derived from HSE06, and from the study of a defect (r2SCAN, against HSE06's band edges) run on ZrO2 (zirconia) (space group No. 29), H interstitial defect finished: E_form(H⁺) at the H donor level = 1.99 eV